First-principles data

DFT-r2SCAN predicts that GaV4C2As (P-6m2) has a ΔH_f of -0.6 eV atom⁻¹.
DFT-r2SCAN predicts that In2ScLa (P4/mmm) has a ΔH_f of -0.6 eV atom⁻¹.